Calculated properties

1. tetragonal Ni2DyGe2 [I4/mmm], (103) surface: RPBE (remark: on (103), nearest to Ge) dissociative chemisorption energy of N2 with fragments on neighbouring sites at the RPBE level 1.32 eV
2. orthorhombic FeAmC2 [Amm2], (111) surface: RPBE dissociative chemisorption energy of N2 with fragments on neighbouring sites at the RPBE level 0.02 eV, adsorption energy of intact N2 (RPBE) -0.82 eV